DFT results

We ran DFT-LDA on the neutral point defect Ba_i in tetragonal BaMg4Ge3 (P4/mmm) (pure-element reservoirs, 32-atom supercell) (remark: doubtful: it includes the strain energy of another functional's geometry) and found that its energy of formation is 1.33 eV.

When the neutral point defect Ti_Pd in cubic TiPdCuIn (F-43m) (pure-element reservoirs, 32-atom supercell) is calculated with PET-OMAD-S (machine-learned potential), the energy of formation is 1.83 eV.